DFT results

Q: What does r²SCAN+rVV10//rev-vdW-DF2 give for CH3CH adsorbed on Si-terminated Mo3Si(110) (remark: the same calculation in rev-vdW-DF2 missed its lab check)?
A: The E_f (vs. CH4(g), H2(g)) is 1.66 eV.

Q: What does HSE give for a-In2O3 with interstitial O (at a site where it rests at charge 0 as a peroxide ion, with O bonded to In at 2.21 Å, In at 2.45 Å, In at 2.57 Å, and O bonded to In at 2.18 Å, In at 2.23 Å, Fermi level at the conduction band minimum, against ½O2) (remark: a learned potential made the glass; not checked against measurements, and a related check on crystals missed; a single hole may be bound too weakly; one site in one model; a lower form of another sort isn't counted)?
A: The formation energy in charge state -1 is 0.47 eV.

Task: estimate the r²SCAN result for F on O's site in amorphous In-Ga-Zn oxide (In:Ga:Zn = 5:1:3) (at an O site originally bonded to Ga at 1.85 Å, Zn at 1.94 Å, Zn at 1.95 Å, Fermi level at the conduction band minimum, against ½F2 and ½O2) (remark: a learned potential made the glass; not checked against measurements; one site in one model; in a larger cell the conduction band may take its electrons).
Answer: formation energy in charge state -1 0.88 eV

Task: estimate the HSE result for V_N defect in the interface region of Si3N4 on Si(111) (1.2 Å into the amorphous Si3N4 from interface 2, site bonded to 3 Si, EF at the VBM of Si, vs. N2 molecules) (remark: one site in one model; not checked against measurements).
Answer: defect formation energy in charge state +1 3.79 eV, defect formation energy in charge state 0 4.30 eV and defect formation energy in charge state -1 5.30 eV

Q: What does r²SCAN+rVV10//rev-vdW-DF2 give for SiH2F_ads on molybdenum (111) (remark: the same calculation in rev-vdW-DF2 missed its lab check)?
A: The formation energy E_f with respect to gaseous HF, SiH4 and H2 is -4.02 eV.

Q: What does HISS give for F interstitial in amorphous Ga-Zn-O (Ga:Zn = 1:1) (site where it relaxes to a fluoride ion in the -1 charge state, d(F–Zn) = 1.95, 1.97, 2.43 Å, EF = EC, μ_F = ½E(F2)) (remark: a learned potential made the glass; not checked against measurements; one site in one model)?
A: The formation energy in charge state -1 is -4.68 eV.

Q: What does HISS give for interstitial O near the a-Al2O3/a-InGaZnO4 interface (0.8 Å into the amorphous InGaZnO4 from interface 1, bonded to 1 O at charge +2, bonded to 1 Al + 1 Ga + 1 Zn at charge -2, Fermi level at the VBM of amorphous InGaZnO4, against O2 molecules) (remark: one site in one model; not checked against measurements)?
A: The defect formation energy in charge state +2 is -2.67 eV, the defect formation energy in charge state +1 is -1.14 eV and the defect formation energy in charge state 0 is 0.87 eV.

Q: What does r²SCAN+rVV10//rev-vdW-DF2 give for CH2C(C)C(CHC)CHCHCC_ads on ruthenium (10-11) (remark: the same calculation in rev-vdW-DF2 missed its lab check)?
A: The E_f (vs. CH4(g), H2(g)) is 10.13 eV.

Task: estimate the optB88-vdW//rev-vdW-DF2 result for CH3CHCHC on Ru/Si-terminated RuSi(110) (CsCl prototype) (remark: the same calculation in rev-vdW-DF2 missed its lab check).
Answer: E_f (vs. CH4(g), H2(g)) 3.73 eV

Q: What does RPBE//rev-vdW-DF2 give for CCCH2CHO_ads on tungsten (110) (remark: the same calculation in rev-vdW-DF2 missed its lab check)?
A: The formation energy E_f with respect to gaseous CH4, H2O and H2 is 4.01 eV.

Task: estimate the rev-vdW-DF2 result for SiHCl2 adsorbed on Si-terminated tetragonal MoSi2(112) (remark: this method missed its lab check; some starts fell apart, so it may be short-lived).
Answer: formation energy E_f with respect to gaseous HCl, SiH4 and H2 -2.61 eV

Task: estimate the r²SCAN result for a single F-for-O substitution in a low-density model of amorphous InGaZnO4 at 4.75 g/cm³ (host O site (original neighbors: Ga 1.83 Å, Zn 2.00 Å, In 2.06 Å), Fermi level: CBM, references: 1/2 F2, 1/2 O2) (remark: a learned potential made the glass; not checked against measurements; one site in one model; in a larger cell the conduction band may take its electrons; includes a lasting rearrangement of the glass).
Answer: formation energy in charge state -1 0.21 eV

Task: estimate the optB88-vdW//rev-vdW-DF2 result for CNC(CH3)NC adsorbed on Ni(111) (remark: the same calculation in rev-vdW-DF2 missed its lab check).
Answer: formation energy E_f with respect to gaseous CH4, NH3 and H2 4.88 eV

Q: What does HSE give for substitutional N on the O site in amorphous In-Zn-O (In:Zn = 5:1) (for EF at the conduction band minimum and ½N2 and ½O2 reservoirs, at the oxygen site formerly bound to indium at 2.04, 2.11 and 2.15 Å) (remark: a learned potential made the glass; not checked against measurements, and a related check on crystals missed; one site in one model)?
A: The formation energy in charge state +1 is 5.46 eV and the formation energy in charge state -1 is 4.29 eV.

Q: What does HSE give for F interstitial in amorphous Ga-Zn-O (Ga:Zn = 5:1) (site where it relaxes to a fluoride ion in the -1 charge state, d(F–Ga) = 1.95, 2.08, 2.28 Å, EF = EC, μ_F = ½E(F2)) (remark: a learned potential made the glass; not checked against measurements; one site in one model)?
A: The formation energy in charge state -1 is -3.60 eV.

Task: estimate the rev-vdW-DF2 result for Ti(CH3NCH2)(N(CH3)2)Cl2 adsorbed on Al-terminated γ-TiAl(110) (remark: this method missed its lab check).
Answer: ΔEf (vs. Ti(s), CH4(g), NH3(g), HCl(g), H2(g)) -1.72 eV

Task: estimate the rev-vdW-DF2 result for SiCl2F adsorbed on Si-terminated PtSi(011) (axes b < a < c) (remark: this method missed its lab check).
Answer: ΔEf [HF(g)/SiH4(g)/HCl(g)/H2(g) reference] -3.85 eV

Task: estimate the DD-PBE0 result for F_O in amorphous In-Ga-Zn-O (In:Ga:Zn = 2:2:1) (relative to half a molecule each of F2 and O2, electron chemical potential at the CBM, O site with original nearest neighbours Ga at 1.88, 1.93 Å and In at 2.13 Å) (remark: a learned potential made the glass; not checked against measurements; one site in one model).
Answer: formation energy in charge state +1 -0.08 eV and formation energy in charge state -1 0.37 eV

Q: What does optB88-vdW//rev-vdW-DF2 give for PH2 adsorbed on NiAl(110) exposing both Al and Ni atoms (remark: the same calculation in rev-vdW-DF2 missed its lab check)?
A: The E_f (vs. PH3(g), H2(g)) is -0.85 eV.

Task: estimate the HISS result for Cl_O in amorphous In-Ga-Zn-O (In:Ga:Zn = 2:1:1) (relative to half a molecule each of Cl2 and O2, electron chemical potential at the CBM, O site with original nearest neighbours Ga at 1.83, 1.84 Å and Zn at 2.03 Å) (remark: a learned potential made the glass; not checked against measurements; one site in one model).
Answer: formation energy in charge state +1 2.62 eV and formation energy in charge state -1 3.81 eV

Task: estimate the RPBE//rev-vdW-DF2 result for Hf(HI)(NH)I2 adsorbed on HfN(100) exposing both Hf and N atoms (remark: the same calculation in rev-vdW-DF2 missed its lab check; the program warned about an electronic state).
Answer: ΔE_form (ref. Hf(s), HI(g), NH3(g), H2(g)) -4.91 eV

Task: estimate the r²SCAN result for Cl_O in amorphous In-Ga-Zn-O (In:Ga:Zn = 3:1:1) (relative to half a molecule each of Cl2 and O2, electron chemical potential at the CBM, O site with original nearest neighbours Ga at 1.85, 1.95 Å and In at 2.16 Å) (remark: a learned potential made the glass; not checked against measurements; one site in one model; in a larger cell the conduction band may take its electrons).
Answer: formation energy in charge state -1 3.89 eV

Task: estimate the RPBE//rev-vdW-DF2 result for CH3C(O)CHC(O)O adsorbed on Cu(111) (remark: the same calculation in rev-vdW-DF2 missed its lab check).
Answer: formation energy E_f with respect to gaseous CH4, H2O and H2 7.28 eV

Task: estimate the rev-vdW-DF2 result for BH2 adsorbed on Co(0001) (remark: this method missed its lab check).
Answer: E_f (vs. BH3(g), H2(g)) -1.73 eV

Task: estimate the optB88-vdW//rev-vdW-DF2 result for Ni(cyclo[CCHCHCHCH]) adsorbed on Ni-terminated δ-Ni2Si(100) (axes b < a < c) (remark: the same calculation in rev-vdW-DF2 missed its lab check).
Answer: formation energy (reference species: Ni(s), CH4(g), H2(g)) 5.19 eV

Task: estimate the r²SCAN result for F_O in amorphous In-Ga-Zn-O (In:Ga:Zn = 1:3:2) (replacing O that had bonds to Ga (1.79 Å), Zn (1.94 and 2.10 Å) and In (2.41 Å), n-type limit (EF at CBM), ½F2 and ½O2 reservoirs) (remark: a learned potential made the glass; not checked against measurements; one site in one model).
Answer: formation energy in charge state +1 -0.86 eV

Q: What does r²SCAN+rVV10//rev-vdW-DF2 give for adsorbed CH3NCH on Al-terminated RuAl(100) (remark: the same calculation in rev-vdW-DF2 missed its lab check)?
A: The formation energy E_f with respect to gaseous CH4, NH3 and H2 is 2.25 eV.

Q: What does RPBE//rev-vdW-DF2 give for CH2CHCH on Si-precovered (16.1 nm⁻²), Si-terminated CoSi2(111) (lateral cell area: 1.12 nm²) (remark: the same calculation in rev-vdW-DF2 missed its lab check on clean surfaces)?
A: The E_f (vs. CH4(g), H2(g)) is 3.41 eV and the change in adsorption energy relative to the clean surface (positive = weaker binding) is -0.38 eV.

Task: estimate the HSE result for an interstitial O2 molecule in amorphous In-Ga-Zn oxide (In:Ga:Zn = 1:1:4) (at a site beside a void where it rests at charge 0 as a triplet O2 molecule, with O bonded to Zn at 2.41 Å, and O bonded to Zn at 2.22 Å, Fermi level at the conduction band minimum, against O2 gas) (remark: a learned potential made the glass; not checked against measurements, and a related check on crystals missed; without dispersion; one site in one model).
Answer: formation energy in charge state 0 0.81 eV, formation energy in charge state -1 -0.14 eV and formation energy in charge state -2 -0.07 eV

Q: What does r²SCAN+rVV10//rev-vdW-DF2 give for cyclo[CCHCHCHCH] adsorbed on Si-terminated TaSi2(10-12) (remark: the same calculation in rev-vdW-DF2 missed its lab check)?
A: The E_f (vs. CH4(g), H2(g)) is 5.96 eV.

Q: What does HSE give for H interstitial near Si3N4 on both polar faces of GaN (1.8 Å into the amorphous Si3N4 from interface 2, the N face, (000-1), of GaN against Si3N4, bonded to 1 N at charge +1, bonded to 1 Si at charge -1, Fermi level at the VBM of GaN, against H2 molecules) (remark: one site in one model; not checked against measurements)?
A: The defect formation energy in charge state +1 is -3.54 eV.

Task: estimate the r²SCAN+rVV10//rev-vdW-DF2 result for CH3C(N)N adsorbed on Al/Co-terminated CoAl(110) (remark: the same calculation in rev-vdW-DF2 missed its lab check; the slab's lower magnetic state isn't used).
Answer: formation energy E_f with respect to gaseous CH4, NH3 and H2 2.02 eV